{"compound": "amorphous SiO2 with 4.1 OH per nm²", "system": "band of the bend of OH bonded to Si (mixed with the Si-O stretch of OH bonded to Si; motion of the slab's own bonds; the 2nd highest in wavenumber of 3 such; one mode per cell) at the reacting site before the step O-H* + (O)2Hf(C5H5)(NMe2)* → (O)3Hf(C5H5)* + HNMe2 (earlier: HfCp(NMe2)3 binds at O-H and loses NMe2 as HNMe2, then the grafted group loses NMe2 as HNMe2 to another O-H), 1.5 nm² cell", "method": "r2SCAN+rVV10", "remark": "not checked against measurements; one small patch, and a learned potential made the glass", "IR intensity per cell with the field normal to the surface [km/mol]": 2.0}